Calculated properties

Task: estimate the rev-vdW-DF2 result for the reaction TaCp(CO)* → Ta(CO)* + (Cp)* on Si-terminated TaSi2(10-12) (remark: this method missed its lab check; the surface itself rearranges; the barrier may be too low, as DFT didn't follow the whole path; a much lower path may exist; DFT didn't follow the whole path).
Answer: activation barrier from the adsorbed reactant 3.52 eV

Q: What does PBEsol on rescaled r2SCAN geometries give for an interstitial oxygen atom paired with a substitutional phosphorus atom on the aluminum site in aluminum (Al) in Fm-3m, no. 225 (108-site supercell, pair separation 3.18 Å, 2 common host neighbors, O coordinated by 4 Al) (remark: not checked against measurements; takes r2SCAN's k-mesh correction, which is too large for this functional)?
A: The binding energy (positive if they attract) is 0.094 eV.

Q: What does r2SCAN on HSE06 geometries give for a complex of a magnesium-for-silicon substitution and the nitrogen vacancy in β-silicon nitride (charge -2, spin 1/2, on the N site with 3 Si at a mean 1.73 Å, about Cs symmetry, nucleus: N with 2 Si at 1.66 Å and 1 Mg at 2.00 Å, 3.05 Å from the atom with the most spin) (remark: in a test radical the isotropic part was over 25% off the all-electron value)?
A: The isotropic ¹⁴N hyperfine coupling a is 7.70 MHz and the axial ¹⁴N hyperfine coupling b (A∥ = a + 2b) is 0.76 MHz.

Task: estimate the r2SCAN+rVV10 result for a freestanding Hf0.5Zr0.5O2 membrane with (001) faces and 6 cation layers, derived from the tetragonal P42/nmc polymorph (Miller indices referred to a 3.6 × 3.6 × 5.2 Å cell, alternating Hf and Zr planes, 2 HCl adsorbed per 26 Å² cell on each surface) (remark: not checked against measurements; sensitive to the arrangement of H; the k-mesh can miss a band edge).
Answer: electron affinity (from the bulk band edge, mean of both faces) 4.41 eV

Task: estimate the HSE06 result for a cobalt-for-silicon substitution in 4H-silicon carbide in P63mc, no. 186 (ground-state configuration in each charge state) (remark: not checked against measurements).
Answer: relaxation volume (charge -2, Fermi level at the valence band top) 5.4 Å³, relaxation volume (charge -2, Fermi level at the conduction band bottom) 4.7 Å³, slope of the formation energy with tensile biaxial strain in the (001) plane (charge -2, Fermi level at the valence band top) -75 meV/% and slope of the formation energy with tensile strain under uniaxial stress along [100] (charge -2, Fermi level at the valence band top) -30 meV/%

Task: estimate the PBE0-D3(BJ) result for the gas-phase reaction LaCl2(NHMe) → LaCl2 + NHMe (remark: not checked against measurements).
Answer: bond dissociation enthalpy at 298 K 375.1 kJ/mol and reaction entropy at 298 K and 1 bar 157 J/(mol K)

Q: What does rev-vdW-DF2 give for CH3CH(CH2)OH* → CH3C(CH2)OH* + H* on Cu(111)?
A: The C-H distance in the transition state (breaking bond) is 1.55 Å, the magnitude of the transition state's imaginary frequency (rigid slab) is 957 cm-1, the net Bader charge on the adsorbate in the transition state is -0.23 e and the zero-point correction to the forward barrier is -0.19 eV.

Task: estimate the scalar-relativistic Hartree-Fock result for an isolated system of one neutral ruthenium atom and one neutral barium atom (lowest-energy electronic solution found, vs. two non-interacting atoms) (remark: not checked against measurements).
Answer: interaction energy (1.4 Å apart) 44.88 eV, interaction energy (1.5 Å apart) 28.63 eV, interaction energy (1.6 Å apart) 18.31 eV, interaction energy (1.8 Å apart) 7.686 eV, interaction energy (2 Å apart) 3.468 eV and interaction energy (2.2 Å apart) 2.002 eV

Q: What does transition-state theory with Eckart tunneling on PBE0-D3(BJ)//ωB97X-D3(BJ) give for the gas-phase metathesis of TaBr5 with SiH3N(CH3)2 to form Ta(N(CH3)2)Br4 and SiH3Br (remark: not checked against measurements)?
A: The log10 of the rate constant in cm³ molecule⁻¹ s⁻¹ (100 °C, high-pressure limit) is -19.6, the log10 of the rate constant in cm³ molecule⁻¹ s⁻¹ (200 °C, high-pressure limit) is -19.0, the log10 of the rate constant in cm³ molecule⁻¹ s⁻¹ (300 °C, high-pressure limit) is -18.5 and the log10 of the rate constant in cm³ molecule⁻¹ s⁻¹ (400 °C, high-pressure limit) is -18.1.

Task: estimate the ωB97M-V//ωB97X-D3(BJ) result for the gas-phase dissociative ionization e⁻ + HfMe(OMe) → HfMe + OCH3⁺ (rearranged) + 2 e⁻ (remark: not checked against measurements).
Answer: thermochemical threshold energy at 0 K 12.28 eV

Task: estimate the a mean-field microkinetic model on r2SCAN+rVV10//rev-vdW-DF2 (worse than guessing on published processes) result for Ir growth on Ir(211) by thermal ALD, half-cycle A: Ir(acac)(CO)2, half-cycle B: B2H6 (doses: 10 Pa for 2 s then 100 Pa for 10 s, with 5 s purges, acac: acetylacetonate) (remark: this model missed its lab check; every site acts as a step edge in the model; the precursor already loosens a ligand as it lands; the model has no sink for the precursor's carbon, so any that stays limits growth; saturation is unsure, as dense layers rebuild the surface; no growth of Ir, with solid B favoured; that may be false, as this functional puts deposition too far uphill; not yet steady).
Answer: net Ir growth per cycle (300 °C) 0.00 atoms/nm²

Task: estimate the r2SCAN + transition-state theory with a kT/h prefactor result for a germanium dangling bond back-bonded to three germanium atoms near the interface of GeO2 with Ge(001) (1.5 Å into the Ge from interface 2, total charge +1, reaction: Ge-H + H in a bond of the channel → bare Ge + H2) (remark: one path at one site in one model; an end point may not be fully relaxed; more than one step, with one saddle converged; not checked against measurements).
Answer: log10 of the zero-point-corrected forward rate per second (at 125 °C) 5.4 and log10 of the zero-point-corrected forward rate per second (at 400 °C) 8.7